First-principles data

6H-carborundum (started as P63mc (form 2)) was studied in non-SCC DFTB (tight binding), where its energy per atom referenced to the R3m structure equals -0.49 meV per atom.